Calculated properties

## PbNd6O4(PO4)4 (P-1)
HSE06 hybrid DFT results
remark: 4f moments left out
net moment: 0.00 μB/atom